Ti diffusion along the coincidence interface of Ir(111) with Ti-terminated TiN(111), matched at 16:13 surface cells, rotated by 13.9°, TiN strained by 0.8% and 0.8% by RPBE (remark: the same calculation in r2SCAN missed its lab check; an idealized interface; metastable, as the host can rebuild around the defect) => energy of the Ti_Ir–V_Ir pair relative to the most stable Ti state there 1.14 eV